Computed values

Crystal & Space group & System & Theory & Remark & Result \\
\hline
P replacing Si at the coincidence heterointerface of the tetragonal polymorph of WSi$_{2}$, (110) face, and the Ta-terminated (0001) face of WC-prototype TaN & - & solute occupying an Si site 3.4 Å from the interface plane, one per 0.71 nm², surface cells matched 4:9, rotated by 0.2°, TaN strained 3.1% and 2.3% & r2SCAN & not checked against measurements; an idealized interface, with no sites tried inside the TaN & energy change on moving the solute from a substitutional site in bulk WSi$_{2}$ to the segregation site -0.20 eV \\
a single Ge adatom on bare InAs(110) & - & - & r2SCAN+rVV10 & - & shortest distance to an In atom at the most stable adsorption site 2.55 angstrom; adatom height at the lowest-energy site, relative to the outermost atom of the clean surface -0.04 angstrom; Bader charge at the preferred adsorption site 0.21 e; magnitude of the adatom's Hirshfeld magnetic moment (spin only) at the lowest-energy site 0.00 μ_B \\
hydroxylated (111) surface of MgO bearing 13.1 bridging OH groups per nm², following uptake of 8.7 HCl molecules per nm² & - & removal of one surface atom as H2O(g), periodic surface cell, 0.92 nm² in area & HSE06//r2SCAN+rVV10 & not checked against measurements; a rebuilt layer, which a real surface needn't reach; an upper bound & E$_{removal}$ (easiest site found, any ligands from the surface) 0.82 eV \\
rhombohedral LaAlO$_{3}$ & - & Hf-Si pair ($\mathrm{Hf_{Al}}$–$\mathrm{Si_{Al}}$), charge +2, atom: O with 1 Si at 1.78 Å, 1 Hf at 2.06 Å and 4 La at 2.60 to 2.97 Å, 1.8 Å from the defect & r2SCAN & - & O Bader charge q (ground state) -1.48 e; Δq$_{Bader}$(O) relative to the pristine bulk 0.07 e \\
the aqueous cleavage of the Si-O bond of SiH2(SiH3)-OH (a cluster model of silicon) by water & - & 3 further explicit waters, in pure water, associative path & r2SCAN-D4/SMD//B3LYP-D4 & this method missed its lab check; in ωB97M-V/SMD it lies below a neighboring minimum, so is no barrier from that side & ΔG(separated reactants → TS1) for Si-O formation with 2 H transfers at 25 °C 75.1 kJ/mol; ΔG(TS2, Si–O cleavage + 2 H transfers) vs. separated reactants at 25 °C 75.8 kJ/mol \\
bixbyite In2O3 & Ia-3 & Hf on In's site next to Mg on In's site, in its lowest form at each charge & DD-r2SCAN & not checked against measurements & relaxation volume in charge state 0 -5.5 Å^3; lowest (most negative or least positive) strain derivative of the formation energy among defect orientations, (001) biaxial tension, q = 0 59 meV/%; maximum dE_f/dε over defect orientations for biaxial tensile strain in the (001) plane, charge state 0 68 meV/%; rate of change of the formation energy with uniaxial-stress tensile strain along [110], q = 0, lowest value over orientations 15 meV/%; highest slope of formation energy vs. tensile strain among defect orientations, uniaxial stress along [110], charge 0 29 meV/% \\
dissociation of [Ce(C$_{2}$H$_{3}$O$_{2}$)$_{2}$(H$_{2}$O)$_{6}$]⁺ into [Ce(C$_{2}$H$_{3}$O$_{2}$)$_{2}$(OH)(H$_{2}$O)$_{3}$], 2 H$_{2}$O and H⁺ in aqueous solution & - & ligand, in any protonation state: acetate & PBE0-D3(BJ)/SMD//B3LYP-D4 with 12 explicit outer waters & the same calculation in ωB97M-V/SMD missed its lab check; the method's mean absolute error on like measurements is 2.2 log units & pK_a at 25 °C 8.1 \\
otherwise clean GaAs(110) surface & - & reaction CH3* + H* → CH4(g) (recombinative desorption) at two bonded surface atoms (Al-CH3 and As-H), slab model with a 1.35 nm² lateral cell & HSE06-D3(BJ)//r2SCAN+rVV10 & r2SCAN+rVV10 missed its lab check on barriers; a higher saddle may lie on the way & energy barrier 1.50 eV; reverse activation barrier measured from the adsorbed final state 1.58 eV \\
I-doped cubic ZnS (F-43m) with 3.12% of the S sites substituted (8.0×10²⁰ cm⁻³) & - & periodically repeated neutral dopants, lattice constants fixed at the undoped r2SCAN values, no SOC & TASK on r2SCAN geometries & not checked against measurements & dopant-induced VB edge shift (host-core reference) -0.026 eV; valence-band-edge spectral weight after doping 98 %; I share of the VB edge 2.0 %; shift of the conduction band minimum on doping, referenced to the host atomic cores -0.131 eV; unfolded spectral weight of the conduction band minimum 85 %; I-projected weight of the conduction-band edge 0.3 % \\
a-InGaZnO (In:Ga:Zn = 4:1:1) & - & In atom (bonded to 5 O at 2.07 to 2.25 Å), pristine, quenched model 6 & HSE06 on r2SCAN geometries & such values missed their lab check, which had only other elements; a learned potential made the glass & C_Q (e²qQ/h) of ¹¹⁵In 346 MHz \\
aqueous cleavage of the Si-O bond of Si(OH)2-O in the ring Si(OH)2O(SiH2O) (a cluster model of strained SiO2) by two HF & - & 3 additional explicit water molecules, 1 M preassociated etchant, associative pathway & ωB97M-V/SMD//B3LYP-D4 & this method missed its lab check & ΔG(separated reactants → reactant complex) at 25 °C 23.3 kJ/mol; ΔG(separated reactants → TS1) for Si-F formation with 4 H transfers at 25 °C 32.6 kJ/mol; relative Gibbs energy of the intermediate adduct (25 °C, separated reactants taken as zero) -9.7 kJ/mol; free energy of the product complex with respect to the isolated reactants at 25 °C -95.3 kJ/mol \\
the aqueous cleavage of the Zr-O bond of Zr(OH)3-OZr(OH)3 (a cluster model of ZrO2) by HO2⁻ (keeping its O-O bond) & - & 3 further explicit waters, etchant at 1 mol/L, a path on which the metal first binds the new group & PBE0-D3(BJ)/SMD//B3LYP-D4 & this method missed its lab check; in ωB97M-V/SMD it lies below a neighboring minimum, so is no barrier from that side; includes the metal's uptake of water; the metal may hold too few waters; forms with a further bridge, which can be much lower, were left out & Gibbs free energy of the second transition state (H transfer) relative to the separated reactants at 25 °C -96.1 kJ/mol \\
near-interface oxygen vacancy in a-Al$_{2}$O$_{3}$/a-SiO$_{2}$ & - & within non-crystalline Al$_{2}$O$_{3}$, 1.2 Å from interface no. 2 & HISS & one site in one model; the glass itself may hold the carrier; the same calculation in HSE06 missed its lab check & thermodynamic transition level ε(0/-1) relative to the valence band maximum of amorphous Al$_{2}$O$_{3}$ 5.80 eV; thermodynamic transition level ε(-1/-2) relative to the valence band maximum of amorphous Al$_{2}$O$_{3}$ 6.24 eV \\
Mo$_{2}$C & #60 & F trapped at a vacancy of C, F coordinated by 4 Mo and 2 C, vacancy formation energy included, F from HF releasing H$_{2}$, removed C referenced to elemental C & PBEsol on rescaled r2SCAN geometries & not checked against measurements & dissolution energy neglecting zero-point vibrations 3.93 eV; zero-point-corrected dissolution energy (zero-point term from r²SCAN) 3.91 eV \\
low quartz (SiO$_{2}$) & - & As-Sn pair ($\mathrm{As_{Si}}$–$\mathrm{Sn_{Si}}$), charge 0, spin 1/2, about C1 symmetry, nucleus: O with 1 Si at 1.62 Å and 1 As at 1.79 Å, 1.79 Å from the atom with the most spin & r2SCAN on HSE06 geometries & this charge is never the stable one & ¹⁷O quadrupolar coupling constant C$_{Q}$ -6.35 MHz; spin density integrated over the atom's Voronoi cell 0.192 electrons \\
ordered Hf$_{0.5}$Zr$_{0.5}$O$_{2}$ & #7 & Ga-vacancy pair ($\mathrm{Ga_{Hf}}$–$\mathrm{V_{O}}$), polar orthorhombic phase, Hf and Zr in alternate (001) planes, charge 0, spin 1/2, on the O site with 2 Hf and 1 Zr at a mean 2.11 Å, about C1 symmetry, nucleus: O with 2 Zr at 2.09 to 2.21 Å, 1 Hf at 2.19 Å and 1 Ga at 2.27 Å, 2.27 Å from the atom with the most spin & DD-PBE0 on HSE06 geometries & this charge is never the stable one & ¹⁷O isotropic hyperfine coupling constant -12.2 MHz; ¹⁷O anisotropic HFCC A$_{aniso}$ (A∥ = A$_{iso}$ + 2A_aniso) -2.24 MHz; ¹⁷O quadrupolar coupling constant C$_{Q}$ -1.66 MHz; spin density integrated over the atom's Voronoi cell 0.017 electrons \\